DFT results

WV<sub>3</sub>S<sub>4</sub>Se<sub>2</sub>Te<sub>2</sub> (space group P3m1) (at the lattice parameters of WMo<sub>3</sub>S<sub>4</sub>Se<sub>2</sub>Te<sub>2</sub>) was studied in rev-vdW-DF2, where its total magnetic moment per atom equals 0.21 Bohr magnetons per atom. Ce<sub>5</sub>P<sub>4</sub>S (space group Immm) was studied in PBEsol, where its total magnetic moment per atom equals 0.20 Bohr magnetons per atom. Within r2SCAN, Ti2TaNbNi2Al10 (space group I4/mmm) is found to have a total magnetic moment per atom of 0.18 Bohr magnetons per atom. Within M05-2X, MgCdZn2Se4 (space group I-42m) is found to have a theoretical lowest direct bandgap of 4.739 eV. La<sub>4</sub>Ni<sub>6</sub>Au<sub>2</sub>SiGe<sub>7</sub> (space group I-42m) was studied in r2SCAN+rVV10, where its formation energy per atom equals -0.72 eV atom⁻¹. RbNaZnTe<sub>2</sub> (space group C2/c) was studied in HSE06, where its theoretical lowest direct bandgap equals 2.596 eV. Cu<sub>2</sub>Ga<sub>2</sub>SiGeSe<sub>8</sub> (space group C2) was studied in SevenNet-0+D3(BJ) (machine-learned potential), where its frequency of the lowest Γ-point optical mode (negative values denote imaginary frequencies) equals 46.38 cm⁻¹. Within PBEsol, HgCu<sub>5</sub> (space group P-62m) is found to have a formation energy per atom of 0.07 eV atom⁻¹.